DFT results

Q: What does AK13 give for Nb2S5 [C2/m, #12]?
A: The theoretical energy gap is 0.20 eV.

Q: What does LC-ωPBE give for Cu2GeSSe2 [Cmc21, #36]?
A: The theoretical energy gap is 6.01 eV.

Q: What does r²SCAN+SOC give for LiAl3 [Cmmm]?
A: The theoretical energy gap is 0.00 eV.

Task: estimate the r2SCAN result for Ta5Ru [P4/mmm, #123].
Answer: theoretical energy gap 0.00 eV

Task: estimate the PBEsol result for Sr2TiSnO6 [I4/m].
Answer: theoretical energy gap 3.09 eV

Task: estimate the LDA result for KSr2InBr6 [R3, #146].
Answer: theoretical energy gap 3.45 eV

Task: estimate the HSE06 result for CaRhCoP2 [I-4m2, #119] (+4.5% [110]/[001] shear strain).
Answer: theoretical energy gap 0.00 eV

Q: What does DD-RSH-CAM+SOC give for ordered PbGeSe0.5S0.5Te [Pm, #6] (remark: doubtful: the cells may differ in a second way, such as a distortion that only some of them made, so their differences needn't come from the stated change)?
A: The theoretical energy gap is 0.88 eV.

Q: What does optB88-vdW give for tetra-auricupride (AuCu) (-2.4% uniaxial deformation along [001])?
A: The theoretical energy gap is 0.00 eV.

Q: What does r²SCAN+rVV10 give for ordered TaSe0.75S1.25 [P3m1, #156]?
A: The theoretical energy gap is 0.00 eV.

Q: What does HSE03 give for B4NAs3 [Pmm2]?
A: The theoretical energy gap is 0.65 eV.

Task: estimate the HSE06 result for HfCu4Zn [F-43m, #216].
Answer: theoretical energy gap 0.00 eV